DFT results

Crystal & Symmetry & Theory & Remark & Magnetization M [μB/atom] \\
\hline
tetragonal Ni$_6$Pt$_{10}$B & I4/mmm & DFT (r2SCAN) & - & 0.52 \\
monoclinic Li$_5$NiCo$_3$Si$_3$O$_{12}$ & Pc & r2SCAN+U & - & 0.00 \\
triclinic GdSc$_{14}$TiO$_{24}$ & P1 & DFT (r2SCAN) & the magnetic order is undecided & 0.15 \\
IrHgIn2 & P42/mnm & r2SCAN+rVV10 & - & 0.00 \\
tetragonal Ba$_2$Os$_2$Cu$_4$P$_5$ & I4/mmm & DFT (PBEsol) & - & 0.00 \\
rhombohedral lead metastannate & R-3 & DFT (r2SCAN) & - & 0.00 \\
tetragonal LaAl$_3$SiC$_4$ & I4/m & DFT (r2SCAN) & - & 0.00 \\
Ga7Ti8SbO28 & P1 & hybrid DFT (HSE06) & - & 0.00 \\
orthorhombic Na$_2$CuVS$_4$ & Fddd & r2SCAN+rVV10 & - & 0.00 \\
monoclinic W$_4$B$_3$ & C2/m & DFT (r2SCAN) & - & 0.00 \\
monoclinic GaRuO$_4$ & P2$_1$/c & r2SCAN+rVV10 & - & 0.00 \\
LaO & Cmcm & r2SCAN+rVV10 & - & 0.00 \\